Q: What does DFT-r2SCAN give for a N–Al defect pair (N_C–Al_Si) in 3C-carborundum (most stable geometry for each charge state) (remark: not checked against measurements)?
A: The relaxation volume in charge state 0 is 0.5 Å³, the slope of the defect formation energy versus biaxial strain in the (001) plane (tensile positive) for charge state 0 is -9 meV/%, the lowest slope of formation energy vs. tensile strain among defect orientations, uniaxial stress along [110], charge 0 is -6 meV/% and the dE_f/dε for uniaxial stress ∥ [110] (ε > 0 in tension, q = 0, max. over orientations) is -4 meV/%.